Calculated properties

Task: estimate the r²SCAN+rVV10 result for Mo_6/α-cristobalite SiO2(101), Cl coverage 4.9 per nm² (remark: this method missed its lab check; reactions weren't searched for, so a lower one may exist).
Answer: energy difference E(surface bonds broken) − E(lowest intact form) -2.68 eV